a-InGaZnO4 cooled at a rate of 270 × 10¹² K/s, Zn atom (bonded to 4 O; 2.71 Å from the defect) at interstitial H (charge -1; as a hydroxyl; nearest metals Ga at 2.5 Å, Zn at 2.6 Å, Zn at 2.7 Å, In at 2.7 Å and Zn at 2.8 Å); DFT (r2SCAN) (remark: such values missed their lab check; a learned potential made the glass; it may ionize in a larger cell; metals trap two of the electrons, and in HSE06 such forms are almost never as stable as charge +1; includes a lasting rearrangement of the glass); quadrupole coupling C_Q of ⁶⁷Zn: 19.6 MHz; field-gradient asymmetry η: 0.33
amorphous In-Ga-Zn oxide (In:Ga:Zn = 1:1:4), Zn atom (bonded to 4 O; 3.95 Å from the defect) at an O vacancy holding one H (charge -1; as H on metal; the missing O was bonded to 2 Ga and 1 Zn; nearest metals Ga at 1.8 Å, Zn at 1.9 Å, Ga at 2.7 Å, Ga at 3.1 Å and Ga at 3.4 Å); DFT (r2SCAN) (remark: such values missed their lab check; a learned potential made the glass; it may ionize in a larger cell; metals trap two of the electrons, and in HSE06 such forms are almost never as stable as charge +1; the sign means little, as η is near 1); quadrupole coupling C_Q of ⁶⁷Zn: -12.6 MHz; field-gradient asymmetry η: 0.92
amorphous In-Zn oxide (In:Zn = 1:3), Zn atom (bonded to 4 O at 1.89 to 2.07 Å), defect-free, quenched sample 2; r2SCAN with semicore states (remark: such values missed their lab check; a learned potential made the glass); quadrupole coupling C_Q of ⁶⁷Zn: -18.5 MHz
amorphous InGaZnO_x (In/Ga/Zn molar ratio 1/1/2), Zn atom (bonded to 3 O; to 4 O without the defect; 1.66 Å from the defect) at an O vacancy (charge 0; the missing O was bonded to 2 In and 2 Zn; nearest metals Zn at 1.7 Å, In at 1.7 Å, In at 2.3 Å, Zn at 3.0 Å and Ga at 3.5 Å); HSE06 on r2SCAN geometries (remark: such values missed their lab check; a learned potential made the glass; the structure isn't a minimum in HSE06); quadrupole coupling C_Q of ⁶⁷Zn: 7.4 MHz